First-principles data

| Crystal | Symmetry | System | Method | Remark | Result |
|---|---|---|---|---|---|
| Ba2ZrTiO6 | P4/mmm | +1% uniaxial strain along [001] | DFT (r2SCAN) | - | lattice constant a 4.108 Å; lattice constant c 8.247 Å; density 6.081 g/cm³; mean distance to the nearest neighbour 2.184 Å; shortest distance from O to its first shell of neighbours 1.960 Å; longest distance from O to its first shell of neighbours 2.164 Å |
| tetragonal AuAlS2 | P4/mmm | - | DFT (PBEsol) | doubtful: it includes the strain energy of another functional's geometry | energy of formation -0.3 eV per atom |